LAK on r2SCAN geometries predicts that an In atom (bonded to 5 O; 3.96 Å from the defect) at an O vacancy holding two H (charge 0; as two H on metals; the missing O was bonded to 4 In; nearest metals In at 2.1 Å, In at 2.3 Å, In at 2.3 Å, In at 2.5 Å and Zn at 3.5 Å) in low-density amorphous structure of InGaZnO4 at 5.53 grams per cubic centimetre (remark: such values missed their lab check, which had only other elements; a learned potential made the glass; the structure isn't a minimum in HSE06) has a ¹¹⁵In C_Q of -156 MHz.